At the HSE06 on r2SCAN geometries level, an In atom (neighbours O at 2.09, 2.09, 2.21 and 2.27 Å; nearest metal In at 3.10 Å; 1.9 Å from the defect) with the most spin in its sphere at an O vacancy (charge +1; the missing O was bonded to 2 In and 1 Zn; nearest metals In at 1.9 Å, In at 2.2 Å, Zn at 2.5 Å, Ga at 3.4 Å and Ga at 3.6 Å) in amorphous InGaZnO4 (remark: a learned potential made the glass; this form is never the stable one in HSE06) shows a net s spin on the atom (in its PAW sphere) of 0.132 electrons, a net p spin on the atom (in its PAW sphere) of 0.071 electrons and a net d spin on the atom (in its PAW sphere) of 0.004 electrons.